## 0.5 ML O(3-fold hollow)/W(110)-(2×1), F atom (in F5Mo; bonded to Mo; F-Mo 1.82 Å) of reacted MoF6 (split into F5Mo (on O and W) and F (on W)), coverage 0.88 per nm²
PBEsol ΔSCF on r²SCAN+rVV10 geometries results
remark: not checked against measurements; other products may be lower
core-level F 1s binding-energy shift (relative to F bonded to Mo in gaseous MoF6, after adding the adsorbate-free surface's work function): -3.45 eV

## monoclinic HfO<sub>2</sub>(001) after amination, with bridge-bonded NH<sub>2</sub> at 3.8 nm⁻² and bridge-bonded OH at 3.8 nm⁻², F atom (bonded to 2 Hf of the surface) of reacted WF6 (split into F5H2NW (with NH2 from the slab, on Hf and O) and F (on Hf)), coverage 0.95 per nm²
PBEsol ΔSCF on r²SCAN+rVV10 geometries results
remark: not checked against measurements; the surface is metastable, as it has a lower form; other products may be lower
core-level F 1s binding-energy shift (relative to F bonded to W in gaseous WF6): -4.10 eV

## H-terminated Si(100)-(2×1) (one H per dimer atom), F atom (in C4F5; bonded to C; F-C 1.31 Å; one of 4 alike) of reacted hexafluorobutadiene (split into C4F5 (on Si) and F (on Si)), coverage 0.85 per nm²
HSE06 ΔSCF on r²SCAN+rVV10 geometries results
remark: not checked against measurements; other products may be lower
core-level F 1s binding-energy shift (relative to F bonded to C in gaseous C4F6, F-C 1.31 Å): -1.96 eV

## Al<sub>2</sub>O<sub>3</sub> (amorphous, 7.2 surface OH per nm²), F atom (bonded to Ta; one of 4 alike) of intact adsorbed TaF5, coverage 0.90 per nm²
HSE06 ΔSCF on r²SCAN+rVV10 geometries results
remark: not checked against measurements; one small patch, and a learned potential made the glass; the surface is metastable, as it has a lower form; a bond of the surface opens
core-level F 1s binding-energy shift (relative to F bonded to Ta in gaseous TaF5, a mean over 5 such atoms): -3.61 eV

## β-Si<sub>3</sub>N<sub>4</sub> (0001) surface without adsorbates, F atom (bonded to Si of the surface; F-surface Si 1.59 Å; one of 3 alike) of reacted SF6 (split into F2S (on N) and 4 × F (on Si)), coverage 0.67 per nm²
HSE06 ΔSCF on r²SCAN+rVV10 geometries results
remark: not checked against measurements; the surface is metastable, as it has a lower form; other products may be lower
core-level F 1s binding-energy shift (relative to F bonded to S in gaseous SF6): -3.51 eV

## magnesium oxide (space group Fm-3m), nearest-neighbor F<sub>O</sub>–Li<sub>Mg</sub> pair, charge 0, atom: F with 5 Mg at 2.12 to 2.19 Å and 1 Li at 2.34 Å, part of the defect
r²SCAN ΔSCF results
remark: such values missed their lab check, which had only other elements
core-level F 1s binding-energy shift (relative to F on O's site at charge +1): -0.69 eV
initial-state part of the F 1s shift (relative to F on O's site at charge +1): -0.74 eV
final-state (screening) part of the F 1s shift (relative to F on O's site at charge +1): 0.05 eV

## bare C54-TiSi2(001), F atom (bonded to C; F-C 1.34 Å; one of 2 alike) of intact adsorbed hexafluoroacetylacetone (enol), coverage 0.64 per nm²
PBEsol ΔSCF on r²SCAN+rVV10 geometries results
remark: not checked against measurements; the thin slab distorts; the surface is metastable, as it has a lower form
core-level F 1s binding-energy shift (relative to F bonded to C in gaseous Hhfac, a mean over 3 such atoms, after adding the adsorbate-free surface's work function): -1.99 eV

## clean monoclinic ZrO<sub>2</sub>(-111) surface, F atom (bonded to C; one of 3 alike) of intact adsorbed CF4, coverage 0.75 per nm²
PBEsol ΔSCF on r²SCAN+rVV10 geometries results
remark: not checked against measurements
core-level F 1s binding-energy shift (relative to F bonded to C in gaseous CF4): -0.33 eV